Q: What does r2SCAN+rVV10 give for PdCuNaO₂ (Imma)?
A: The E_form is -0.87 eV per atom.

Q: What does GGA-PBEsol give for SnCuLaS₃ (P2₁/m)?
A: The E_form is -1.13 eV per atom.

Task: estimate the r²SCAN result for Eu2RuGe (Amm2).
Answer: E_form -0.39 eV per atom

Q: What does GGA-PBE give for sodium oxide (Fm-3m)?
A: The E_form is -1.20 eV per atom.
Measurements on it find a formation enthalpy of -99.4 kcal/mol (anti-fluorite, 298 K).

Task: estimate the r2SCAN+D4 result for bismuth oxysulfide (Pnma).
Answer: E_form -1.09 eV per atom

Q: What does r²SCAN give for PtGeS (R3)?
A: The E_form is -0.67 eV per atom.

Q: What does r²SCAN give for Ni₈NpCaB₂ (P6/mmm)?
A: The E_form is -0.35 eV per atom.

Q: What does r2SCAN+rVV10 give for CsCuAu2S2 (C2/m)?
A: The E_form is -0.55 eV per atom.

Q: What does r²SCAN give for Ba3Fe2O5Te (P4/mmm)?
A: The E_form is -2.27 eV per atom.

Task: estimate the r²SCAN result for Hf₆SiAs₂ (P-6).
Answer: E_form -0.80 eV per atom

Task: estimate the r2SCAN+rVV10 result for AlInBaSe₄ (I222).
Answer: E_form -1.36 eV per atom

Task: estimate the HSE result for PbHgCs₂ (Cmcm).
Answer: E_form -0.27 eV per atom

Task: estimate the r²SCAN result for MnN₂H₄ (C2/m).
Answer: E_form -0.36 eV per atom

Task: estimate the GGA-PBE result for GaPdHf (P-62c).
Answer: E_form -0.70 eV per atom

Q: What does r²SCAN give for AlPtTi₆N₂ (Fm-3m)?
A: The E_form is -1.19 eV per atom.

Q: What does r²SCAN give for sodium hydrogen selenide (Ama2)?
A: The E_form is -0.70 eV per atom.
In the lab, NaHSe (phase not stated) shows a formation enthalpy of -27.8 kcal/mol (298 K).